Calculated properties

Q: What does HSE give for PtSiZr in #62 (uniaxial strain ∥ [001]: +2%, transverse dimensions constant)?
A: The theoretical energy band gap is 0.00 eV.

Q: What does MVS give for CrIr₅Sc₆ in #71 (at p = 3 GPa)?
A: The DOS near EF (about ±0.4 eV) is 0.219 states/eV per atom, the spin polarization near the Fermi level is 21.98 % and the largest local spin magnetic moment μ_spin is 3.633 μB.

Q: What does GGA-PBEsol give for GeRu₂Si in #225?
A: The DOS near EF (about ±0.4 eV) is 0.215 states/eV per atom and the energy difference ΔE with respect to the P3̄m1 ordered configuration is 10.89 meV per atom.

Task: estimate the HSE06+BSE result for Ba2Pb4TiO8 in I4/mmm.
Answer: median energy of optical transitions 4.071 eV

Q: What does PET-OMat-S (machine-learned potential) give for AuCuBr6 in R-3 (-2% biaxial strain in the (0001) plane)?
A: The volume per atom is 28.0 Å³ per atom.

Task: estimate the LAK result for W2MoSiC4 in P3m1 (P3m1 order with 10% unlike pairs).
Answer: DOS near EF (about ±0.4 eV) 0.474 states/eV per atom

Q: What does PET-MAD-S 1.6 (machine-learned potential) give for BaSeSrTe in #160?
A: The volume per atom is 36.8 Å³ per atom.

Q: What does DFT-LDA give for Fe2BiSbO8 in Immm?
A: The net spin moment is 0.00 μB per atom.